{"compound": "gas-phase abstraction TaH3Cp2 + H → TaH2Cp2 + H2", "method": "ωB97X-D3(BJ)", "entropy change of the reaction at 298 K and 1 bar [J/(mol K)]": 23.7, "ΔZPE of reaction [kJ/mol]": 0.5}
{"compound": "gas-phase reaction Si(CH3)3(N(CH3)2) + cyclo[NHSiH2NHSiH2] → Si(CH3)3(cyclo[NSiH2NHSiH2]) + HN(CH3)2", "system": "second reactant: a molecular model of a silazane ring of two Si; surface modeled: silicon nitride", "method": "ωB97X-D3(BJ)", "remark": "a structure keeps a stray imaginary mode", "entropy change of the reaction at 298 K and 1 bar [J/(mol K)]": 13.3, "ΔZPE of reaction [kJ/mol]": 2.9}
{"compound": "gas-phase reaction MoCl5 + Si(OH)(NH2)3 → Mo(OSi(NH2)3)Cl4 + HCl", "system": "second reactant: a molecular model of a silanol on nitride; surface modeled: silicon nitride", "method": "ωB97X-D3(BJ)", "entropy change of the reaction at 298 K and 1 bar [J/(mol K)]": -19.9, "ΔZPE of reaction [kJ/mol]": -12.4}
{"compound": "gas-phase formation of Zn(CH3)I and CH4 from Zn(CH3)2 and HI by protonolysis", "method": "ωB97X-D3(BJ)", "entropy change of the reaction at 298 K and 1 bar [J/(mol K)]": -14.6, "ΔZPE of reaction [kJ/mol]": 13.4}